Compound	Case	Method	Remark	Result
the reaction CH3CH(CH3)OH* → CH3C(CH3)OH* + H* on Ru(0001) precovered with 3.1 Me-amd per nm²	1.59 nm² cell, Me-amd: N,N'-dimethylacetamidinate	rev-vdW-DF2	this method missed its lab check on clean surfaces' barriers; the barrier may be too high, as the path starts above the reactants' lowest state	forward activation barrier from the adsorbed reactant 1.59 eV; Ea,app (from the gas-phase reactant) 1.19 eV
elementary step POF3* + * → PF2O* + F* on Rh(100)	-	RPBE//rev-vdW-DF2	the reactant is unbound in this method, so this means little	forward activation barrier from the adsorbed reactant 0.24 eV